Calculated properties

α-cristobalite SiO₂(101) with a single-silanol surface concentration of 4.9 × 10¹⁴ cm⁻², reaction O-Sn(iPr)(NMe2)2* + H2O → O-Sn(iPr)(NMe2)(OH)* + HNMe2 (co-reactant's ligand exchange; following O-H* + Sn(iPr)(NMe2)3 → O-Sn(iPr)(NMe2)2* + HNMe2; the grafted Sn is bonded to one O of the surface), 1.63 nm² cell
functional: r2SCAN+rVV10
Sn-O distance at the transition state (a bond that the reaction forms): 2.58 Å
H-O distance at the transition state (a bond that the reaction forms): 1.55 Å
H-N distance at the transition state (a bond that the reaction forms): 1.32 Å
O-H distance at the transition state (a bond that the reaction breaks, shorter of two): 1.02 Å
O-H distance at the transition state (a bond that the reaction breaks, longer of two): 1.16 Å
Sn-N distance at the transition state (a bond that the reaction breaks): 2.12 Å